{"compound": "Ag2SbInSe4", "space_group": "Ama2", "method": "HSE06", "computed smallest direct gap [eV]": 0.931}
{"compound": "ZrV2N", "space_group": "Cmmm", "system": "at 15 GPa", "method": "PBEsol", "density of states within about 0.2 eV of the Fermi level [states/eV per atom]": 0.897, "mean Fermi velocity [10⁵ m/s]": 2.369}
{"compound": "SnAgCs2Br5Cl", "space_group": "I4mm", "method": "PET-OMAD-S (machine-learned potential)", "bulk modulus [GPa]": 28}
{"compound": "AuRhV", "space_group": "I4mm", "method": "N12", "volume [Å³/atom]": 14.8}
{"compound": "CdPb6S7", "space_group": "I4/mmm", "method": "PET-OMat-S (machine-learned potential)", "volume [Å³/atom]": 26.4}
{"compound": "Fe2Y4Cd3", "space_group": "P2/m", "system": "on the lattice of Mg3Y4Fe2", "method": "MACE-MPA-0 (machine-learned potential)", "bulk modulus [GPa]": 42}
{"compound": "FeBe4Ge", "space_group": "F-43m", "method": "PBEsol", "longitudinal speed of sound in a polycrystal [km/s]": 7.291, "transverse speed of sound in a polycrystal [km/s]": 4.178, "elastic Debye temperature [K]": 669.4}
{"compound": "ZnNa2Br4", "space_group": "Cmmm", "system": "+1% biaxial strain in the (001) plane", "method": "MGGAC", "electron effective mass [m_e]": 0.49}
{"compound": "ZnGeO3", "space_group": "Amm2", "method": "WC", "computed band gap [eV]": 1.23}
{"compound": "Ti3CoPt2Si3", "space_group": "P3m1", "method": "r²SCAN", "volume [Å³/atom]": 16.3}
{"compound": "AlAu7", "space_group": "P-1", "method": "r²SCAN", "density of states within about 0.2 eV of the Fermi level [states/eV per atom]": 0.261}
{"compound": "NiAs-type SnIr", "system": "at 12 GPa", "method": "LDA", "density of states within about 0.2 eV of the Fermi level [states/eV per atom]": 0.349, "mean Fermi velocity [10⁵ m/s]": 8.562}